Within r2SCAN+D3(BJ), 2H-SnS2 [P-3m1] (-2.4% biaxial strain in the (0001) plane) is found to have a volume of 22 Å³/atom.
Within PET-OMat-S (machine-learned potential), HfZr2CN2 [C2/m] is found to have a bulk modulus of 233 GPa.
Within DFT-PBE, ordered Hf0.5Zr0.5O2 [I41/a] (remark: doubtful: it includes the strain energy of another functional's geometry) is found to have an energy of formation of -3.4 eV/atom.
Within PBE+D3(BJ), ZrTiBr3Cl3 [P31m] is found to have an energy of formation of -1.7 eV/atom.